Calculated properties

We ran GGA-PBEsol on fluorite-type BaF2 (-2% biaxial strain in the (001) plane) and found that its density is 5.162 g/cm^3, its mean nearest-neighbor separation is 2.637 Å, its minimum first-shell distance around F is 2.637 Å, its longest center-to-vertex distance in the F coordination polyhedron is 2.637 Å and its ε_zz (z normal to the (001) plane) is 1.933 %. In the lab, BaF2 (Fm-3m) shows a density of 4.89 g/cm³ (undoped).

When rhombohedral lead bismuth sulfide (Pb3Bi2S6) in No. 166 is calculated with LDA, the E_form is -0.55 eV atom⁻¹.

We ran r²SCAN on rhombohedral manganese platinum hydride (MnPtH6) in No. 148 and found that its total magnetic moment per atom is 0.00 Bohr magnetons per atom.

When cubic manganese rhodium bismuth antimonide (Mn4Rh4Bi3Sb) in No. 215 is calculated with HSE, the V/N is 20.2 A^3/atom.

We ran PET-OMat-S (machine-learned potential) on cubic Sr-Zr-Rh-Al compound SrZrRhAl in No. 216 and found that its V/N is 20.0 A^3/atom.

When tetragonal lead fluoride (PbF4) in No. 139 (+1% biaxial strain in the (001) plane) is calculated with rev-vdW-DF2, the lowest zone-center optical phonon frequency (negative if imaginary) is 107.8 1/cm.

When cubic titanium selenide (TiSe2) in No. 227 is calculated with PBEsol+DMFT, the largest long-lived d-shell local moment in the paramagnetic state is 0.037 μ_B and the highest instantaneous on-site magnetic moment of the d electrons is 1.410 μ_B.

We ran r²SCAN on tetragonal Mg5Se2Te3 in No. 119 (-0.8% uniaxial strain along [001]) and found that its length of lattice vector a is 4.458 Å, its cell parameter along the c axis is 30.73 Å, its density is 3.602 g/cm^3, its mean nearest-neighbor separation is 2.692 Å, its minimum first-shell distance around Se is 2.603 Å and its longest center-to-vertex distance in the Se coordination polyhedron is 2.612 Å.

We ran r²SCAN on trigonal ruthenium cobalt lead oxide (RuCoPbO6) in No. 149 (at 4 GPa) and found that its length of lattice vector a is 4.973 Å, its cell parameter along the c axis is 4.607 Å, its density is 7.795 g/cm^3, its mean nearest-neighbor separation is 1.914 Å, its minimum first-shell distance around Co is 1.870 Å and its longest center-to-vertex distance in the Co coordination polyhedron is 1.870 Å.

When Ge6S2Te3Se in Cm is calculated with GGA-PBEsol, the compression modulus is 44 GPa.

When cubic Ta-Cr-Fe compound Ta2CrFe in No. 225 is calculated with r²SCAN, the average DOS within approximately ±0.2 eV of the Fermi level is 0.292 states/eV per atom and the average Fermi velocity is 4.158 10⁵ m/s.

When In3Al2As3Sb2 in R3m is calculated with r²SCAN, the length of lattice vector a is 4.330 Å, the cell parameter along the c axis is 53.22 Å, the density is 4.997 g/cm^3 and the mean nearest-neighbor separation is 2.606 Å.

We ran LDA on trigonal Co-Pd-Al compound Co2PdAl3 in No. 164 (remark: doubtful) and found that its ΔH_mix relative to PdAl (Pm-3m) and CoAl (Pm-3m) is 72.86 meV per atom.

We ran r²SCAN on trigonal cesium potassium mercury fluoride (CsKHgF6) in No. 156 (on the lattice of CsRbHgF6) (remark: doubtful: two programs disagree under PBEsol) and found that its mean nearest-neighbor separation is 2.277 Å.

We ran MACE-MPA-0 (machine-learned potential) on cubic manganese titanium fluoride (MnTiF6) in No. 225 (-1% uniaxial strain along [111]) and found that its lowest zone-center optical phonon frequency (negative if imaginary) is -25.23 1/cm.

We ran GGA-PBEsol on hexagonal Li2Cu2SeTe in No. 187 and found that its C44 is 8.77 GPa, its isotropic Poisson ratio (VRH) is 0.349, its polycrystalline longitudinal sound velocity is 3.524 km s⁻¹, its speed of sound (shear waves, polycrystal) is 1.698 km s⁻¹ and its θ_D from the mean sound velocity is 217.1 K.